First-principles data

RhAuCd2In2 in P4mm, 1 + 1 superlattice; hybrid DFT (HSE06); calculated band gap 0.00 eV
Cs3Rb3TeSe5 in P31m, 2 + 2 superlattice; hybrid DFT (HSE06); calculated band gap 1.86 eV